Simulation summary

At the RPBE + defect scattering theory level, Mo_Al in Al [Fm-3m] shows a residual resistivity in the dilute limit of 7.53 μΩ cm per at.%.

At the HSE06 level, a germanium dangling bond with three germanium neighbors after fluorine addition, close to the interface of HfO2 with Ge(001) (0.4 Å deep in Ge, interface 1, top HfO2/Ge(001) interface) (remark: one site in one model; the site was built around H, so may be tight; a lower structure may be missing; not checked against measurements) shows a binding energy (positive if bound) relative to a free F atom (charge 0 before and after) of 4.97 eV, a binding energy (positive if bound) relative to a free F atom (Fermi level at the VBM of Ge) of 4.97 eV, a binding energy (positive if bound) relative to a free F atom (Fermi level at mid-gap of Ge) of 4.71 eV and a binding energy (positive if bound) relative to a free F atom (Fermi level at the CBM of Ge) of 4.38 eV.

According to RPBE, P replacing Si at the (011) twin boundary in NiSi with the MnP structure (0.66 nm² per solute atom) (remark: not checked against measurements) has a segregation energy from a substitutional site in bulk NiSi (negative if bound) (most stable site) of -0.09 eV.

At the ωB97M-V//ωB97X-D3(BJ) level, the gas-phase ion-pair formation e⁻ + Ir(CO)(CNMe) → Ir(CNMe)⁻ + CO⁺ + e⁻ (CNMe: methyl isocyanide) (remark: not checked against measurements; unsure, as CCSD(T) disagrees; includes a large, rough spin-orbit shift) shows a thermochemical threshold energy at 0 K of 15.92 eV.

At the LDA level, rutile-type TiO2 ((111) thin film strained to match IrO2 in plane, Cm phase, a ≤ b in the ideal rutile setting, single-domain state at 0 K, clamped (constant strain)) (remark: the same calculation in r2SCAN+rVV10 missed its lab check; a very soft mode makes the permittivity uncertain normal to the film; functionals disagree on whether it's polar; its symmetry isn't settled; undoped rutile TiO2 comes out much too soft) shows a lowest principal static permittivity of 75.2, a middle principal static permittivity of 168 and a lower bound on the highest principal static permittivity of 620.

According to r2SCAN with semicore states, an O atom (bonded to 1 In, 1 Ga and 2 Zn at 1.86 to 2.35 Å) (the lower in coupling of 2 such) in amorphous phase of In-Ga-Zn-O with 5:1:3 cation stoichiometry (defect-free, melt-quenched sample 1) (remark: such values missed their lab check; a learned potential made the glass) has a quadrupole coupling C_Q of ¹⁷O of -1.41 MHz.

According to r2SCAN+rVV10, the reaction Al* + 3 F* + HNMe2(g) → Al vacancy + AlF2(NMe2)(g) + HF(g) at a top Al atom (originally bonded to 3 O and 3 F) on fluorinated alpha-Al2O3(0001), 15.3 F/nm² (1.37 nm² slab cell) (remark: this method missed its lab check on which materials etch) has an overall reaction energy per atom removed of 5.75 eV.

At the RPBE ΔSCF on r2SCAN+rVV10 geometries level, an O atom (in CH2O; bonded to C, and to 2 Ru of the surface) of the adsorbed product of the step OMe* → H2C=O* + H* (earlier: OMe is adsorbed alone) on pristine Ru(0001) (coverage = 0.99/nm2) (remark: the product may have lower forms) shows a core-level O 1s binding energy (from the Fermi level, calibrated to one measured line) of 530.70 eV.

According to r2SCAN+rVV10//rev-vdW-DF2, the reaction SiF2* → SiF* + F* on Mo(321) (remark: the same calculation in rev-vdW-DF2 missed its lab check) has an activation barrier from the adsorbed reactant of 0.21 eV and an energy of the transition state relative to the gas-phase reactant of -3.32 eV.

According to HSE06 ΔSCF on r2SCAN geometries, an In atom (with a share of the trapped electrons; neighbours O at 2.13, 2.31, 2.35 and 2.35 Å; nearest metal Zn at 2.99 Å; 1.78 Å from the defect) at an O vacancy (charge 0; the missing O was bonded to 3 In and 1 Zn; nearest metals In at 1.8 Å, Zn at 1.8 Å, In at 2.5 Å, In at 3.1 Å and Zn at 3.6 Å) in amorphous phase of In-Ga-Zn-O with 4:2:3 cation stoichiometry (remark: not checked against measurements; a learned potential made the glass) has a core-level In 3d binding-energy shift (relative to its element's mean in the defect-free film) of -0.28 eV.

At the optB88-vdW on rev-vdW-DF2 geometries level, an ordered monolayer of the amine C4H11N (R-NH2 → RNH2*, R = butyl) on bare (001)-oriented monoclinic WO3 surface (1.84 × 10¹⁴ molecules/cm², 1 per cell) (remark: not checked against measurements) shows a reaction energy per molecule (from the uncoated surface and the gas, negative if favourable) of -1.98 eV.

At the r2SCAN on r2SCAN+rVV10 geometries level, La on the Zr sublattice paired with a missing O atom at the 180° ferroelectric domain wall on (010) in polar orthorhombic (Pca2₁) ZrO2 (Pbca-like DW, reversed tetragonal mode, in-register polar layers, q = +1, pair at nonpolar parent positions (0, 0, 0) and (-0.25, -0.25, -0.25), O site (CN = 3), A_DW = 54 Å² per pair, DW motion via the through-cation-plane O path) (remark: not checked against measurements) shows a barrier for the same area of wall without the defect of 0.688 eV.

According to r2SCAN, a Ga atom (bonded to 4 O; 3.15 Å from the defect) at interstitial H (charge -1; as H on metal; nearest metals Zn at 1.6 Å, Zn at 2.0 Å, In at 2.7 Å, Ga at 2.8 Å and Zn at 3.1 Å) in amorphous InGaZnO4 (cooled at 270 K/ps) (remark: such values missed their lab check; a learned potential made the glass; usually not the lowest form at this charge; includes a lasting rearrangement of the glass) has a quadrupole coupling C_Q of ⁷¹Ga of -20.3 MHz and a field-gradient asymmetry η of 0.63.

According to rev-vdW-DF2, CH3 adsorbed on Al/Sc-terminated Al3Sc(111) (slab cell with a surface area of 1.16 nm²) has a work function (6.9 per nm²) of 3.52 eV, a mean Bader charge per adsorbate (6.9 per nm²) of -0.75 e, a work function (8.6 per nm²) of 3.47 eV, a mean Bader charge per adsorbate (8.6 per nm²) of -0.74 e, a work function (10.3 per nm²) of 3.41 eV and a mean Bader charge per adsorbate (10.3 per nm²) of -0.73 e.

At the HSE06 (relaxed in HSE06) level, oxygen vacancy in 1:1:4 amorphous In-Ga-Zn oxide (In:Ga:Zn cation ratio) (remark: a learned potential made the glass; not checked against measurements; the RPA puts such levels lower in energy) shows a standard deviation over samples of the transition level (+2/0, between each charge's most stable site) of 0.16 eV.

At the rev-vdW-DF2 level, the band of the antisymmetric deformation of CH3 bonded to O (6 modes per cell) at the reacting site after the step N-H* + Hf(OMe)4 → N-Hf(OMe)3* + MeOH on β-Si3N4(0001) (NH2: 6.0 nm⁻², NH: 6.0 nm⁻²) (1.5 nm² per periodic cell) (remark: not checked against measurements; the product may have lower forms) shows an infrared intensity (per cell, field normal to the surface) of 3.9 km/mol.

According to r2SCAN+rVV10, a vacuum-separated HfO2 (100) slab containing 12 cation planes and constructed from the tetragonal structure (space group P42/nmc) (indexed with a = 3.6 Å, b = 3.6 Å, c = 5.2 Å, no adsorbates) (remark: not checked against measurements; it may have no barrier to the lower form; only metastable; the k-mesh can miss a band edge) has an electron affinity (from the bulk band edge, face with the higher vacuum level) of 1.99 eV and an electron affinity (from the bulk band edge, face with the lower vacuum level) of 1.03 eV.

According to r2SCAN-D4//PBE0-D3(BJ), the gas-phase reaction Ge(NMe2)4 + H2O → Ge(NMe2)3(OH) + HNMe2 (remark: not checked against measurements; the barrier from the reactants' complex may be much higher) has an activation enthalpy at 298 K (one step, from separated reactants) of 54.5 kJ/mol.

At the r2SCAN with semicore states level, an O atom (bonded to 3 Ga at 1.84 to 2.07 Å) in amorphous InGaO_x (In/Ga = 1/1) (defect-free, melt-quenched sample 1) (remark: such values missed their lab check; a learned potential made the glass) shows a quadrupole coupling C_Q of ¹⁷O of 4.65 MHz.

At the PBE0-D3(BJ)/SMD//B3LYP-D4 level, the aqueous cleavage of the W-O bond of WO2(OH)-OWO2OH (a cluster model of WO3) by HCl (3 further explicit waters, etchant at 1 mol/L, its parts already together, a path on which the metal first binds the new group) (remark: this method missed its lab check; rough, as its top isn't a saddle; the metal has fewer neighbors than in many solids, so may react far more easily than its film; the metal may hold too few waters; ωB97M-V's barriers on metals are below measured ones; forms with a further bridge, which can be much lower, were left out) shows a Gibbs energy barrier at 25 °C (largest rise from the reactants or any minimum reached first) of 43.2 kJ/mol and a log10 of the Eyring rate per bond in s⁻¹ (25 °C, 1 mol/L of preassociated etchant) of 5.2.

According to transition-state theory on ωB97M-V//r2SCAN+rVV10 with a CCSD(T) cluster correction, the reaction Si3H8(g) + H* → Si2H5* + SiH4(g) (exchange with a surface group; the molecule's Si atom gives one of its own H atoms to the leaving group, and takes the surface's) at a surface Ge atom next to Si on hydrogen-covered silicon (001) 2×1 surface (in-plane supercell area 2.36 nm²) (remark: not checked against measurements) has a log10 of the rate constant of crossing the barrier in s⁻¹ (from the adsorbed state, 800 °C) of 4.0 and a log10 of the rate constant of crossing the barrier in s⁻¹ (from the adsorbed state, 1000 °C) of 5.4.

At the r2SCAN-D4/SMD//B3LYP-D4 with no outer waters level, the ligand substitution [Cu(H2O)6]²⁺ + H2PO2⁻ ⇄ [Cu(H2PO2)(H2O)5]⁺ + H2O in aqueous medium (ligand, in any protonation state: hypophosphite) (remark: the same calculation in ωB97M-V/SMD missed its lab check; the method's mean absolute error on like measurements is 8.8 log units) shows a log10 of the binding constant at 25 °C of 9.1.

According to PBEsol on r2SCAN geometries, W_Al in Al3 Ti1 [I4/mmm] (most favorable crystallographically distinct site) (remark: not checked against measurements) has a solution energy (against bulk W and bulk Al) of 1.27 eV.

At the B2GP-PLYP-D3(BJ)//ωB97X-D3(BJ) level, gas-phase AlH2(SiH3) fragmentation yielding AlH2 and SiH3 (remark: not checked against measurements) shows a bond dissociation energy at 0 K of 2.92 eV.

At the r2SCAN+rVV10 level, the reaction O-H* + Hf(NO3)4 → O-Hf(NO3)3* + HNO3 on amorphous Ta2O5 with 4.7 OH/nm² (in-plane cell area 1.27 nm²) (remark: one patch of a glass that a learned potential made; the saddle may be that of another motion; the slab has a lower form) shows a H-O distance at the transition state (a bond that the reaction forms) of 0.98 Å, a Hf-O distance at the transition state (a bond that the reaction forms) of 1.90 Å, a O-H distance at the transition state (a bond that the reaction breaks) of 2.62 Å, a Hf-O distance at the transition state (a bond that the reaction breaks, shorter of two) of 2.29 Å, a Hf-O distance at the transition state (a bond that the reaction breaks, longer of two) of 3.29 Å and a lower bound on the transition state's imaginary frequency of 26 cm-1.

According to r2SCAN with HSE06 band edges, Sb_Ca in Ca1 F2 [Fm-3m] (using elemental reference phases for the atomic chemical potentials) (remark: not checked against measurements) has a formation energy with Fermi level in mid gap of 6.67 eV and a most stable charge with Fermi level in mid gap of 1 e.

According to r2SCAN ΔSCF on r2SCAN+rVV10 geometries, an N atom (in Cl4H2NSi2; bonded to 2 H and Si; accepting an H bond from O, donating an H bond to O) of the adsorbed product of the step O-Si(SiCl3)Cl2* + NH3 → O-Si(SiCl3)Cl(NH2)* + HCl (earlier: Si2Cl6 binds at O-H and loses Cl as HCl; SiCl3 = trichlorosilyl) on hydroxylated α-cristobalite SiO2(101) (single silanols, 4.9 OH/nm²) (coverage = 0.61/nm2) (remark: its lab check passed, but had no case like this; the product may have lower forms) has a core-level N 1s binding energy (from the vacuum level of the adsorbate-free surface, calibrated to one measured line) of 404.92 eV.

According to r2SCAN+rVV10, rutile TiO2 with 1 Sc for Ti and 1 interstitial H in 16 formula units (lowest arrangement found, stress-free, space group P1) (remark: not checked against measurements; the rutile cell can't hold a distortion that may lower it) has an effective coordination number of Sc of 6, a largest displacement of Sc from its ideal site of 0.01 Å, a largest displacement of O from its ideal site of 0.21 Å, a mean bond length of H of 0.980 Å, a shortest bond of H of 0.980 Å and an effective coordination number of H of 1.

According to r2SCAN+rVV10//rev-vdW-DF2, the elementary step *Co(tmeda)Cl2 + *Al(CH3)2 → *Co(tmeda)Cl + *Al(CH3)2Cl on CoAl(110) (Al/Co-terminated) (tmeda: tetramethylethylenediamine) (remark: this method puts whole depositions too far uphill; the energy of spin polarization is rev-vdW-DF2's; the slab's lower magnetic state isn't used) has a reaction energy (each species adsorbed separately) of -0.88 eV.

According to HSE06, an N-Si2 dangling bond near the polar Al0.25Ga0.75N/Si3N4 interfaces (3.3 Å into the amorphous Si3N4 from interface 1, the metal face, (0001), of Al0.25Ga0.75N against Si3N4) (remark: one site in one model; the defect moves or rebonds away from this site) has a net spin moment (charge state -1) of 0.00 μB, a length of the N atom's shortest bond, to Si (charge state -1) of 1.707 Å and an intrinsic atomic orbital (IAO) charge of the N atom (charge state -1) of -1.14 e.

At the rev-vdW-DF2//r2SCAN+rVV10 level, the removal of one surface atom as InCl3(g) on Cl-covered InP(110) at a coverage of 2.7 Cl atoms/nm², starting from the clean surface (1.47 nm² slab cell) (remark: not checked against measurements; a rebuilt layer, which a real surface needn't reach; an upper bound) shows a removal energy (at the easiest site found, with any ligands taken from the surface) of 3.94 eV.

At the r2SCAN+rVV10 level, a vacuum-separated ZrO2 (001) slab containing 6 cation planes and constructed from the tetragonal structure (space group P42/nmc) (indexed with a = 3.6 Å, b = 3.6 Å, c = 5.2 Å, 2 × (O → 2 F) per 26 Å² surface cell on each side) (remark: not checked against measurements; it may have no barrier to the lower form; only metastable) shows a mean cation Bader charge in cation layer 1 (counted from the face with the higher vacuum level) of 2.72 e, a mean cation Bader charge in cation layer 2 (counted from the face with the higher vacuum level) of 2.70 e, a mean cation Bader charge in cation layer 3 (counted from the face with the higher vacuum level) of 2.69 e, a mean cation Bader charge in cation layer 4 (counted from the face with the higher vacuum level) of 2.70 e, a mean cation Bader charge in cation layer 5 (counted from the face with the higher vacuum level) of 2.70 e and a mean cation Bader charge in cation layer 6 (counted from the face with the higher vacuum level) of 2.73 e.